First-principles data

HSE run on SnPb₅S₄Se₂ (space group P-3m1) finished: atomic volume = 27.1 Å^3/atom